Compound; Symmetry; System; Functional; Remark; Result
Al3Zr; I4/mmm; jump of one host Al atom into a neighboring Al vacancy, 2.95 Å jump with fractional vector 0, -0.5, -0.13, from the 4c Al site to the 4e Al site, D023 structure; DFT (PBEsol); not checked against measurements; "activation barrier for the jump 1.17 eV; migration energy of the reverse jump, Em,rev 1.07 eV"
LuSi; Cmcm; single Si self-diffusion hop by the vacancy mechanism, 2.47 Å jump with fractional vector 0, 0.16, -0.5; r2SCAN meta-GGA; not checked against measurements; activation barrier for the jump 0.83 eV
Al₂La; Fd3̄m; single La self-diffusion hop by the vacancy mechanism, 3.52 Å jump with fractional vector 0.25, 0.25, 0.25; RPBE; not checked against measurements; activation barrier for the jump 0.55 eV
Cu₃Al; Pmmn; single Cu self-diffusion hop by the vacancy mechanism, 2.56 Å jump with fractional vector -0.5, 0, -0.33, from the 4e Cu site to an equivalent one, with the a axis shorter than b; r2SCAN meta-GGA; not checked against measurements; activation barrier for the jump 0.87 eV